crystal	symmetry	system	method	DOS within ~0.2 eV of EF [states/eV per atom]
Au	I4/mmm	(100) surface, 15.2 Å film	DFT (PBE)	0.311
Ru2CuAl (100) surface	Pmn2_1	6.5 Å thick	DFT (PBEsol)	0.849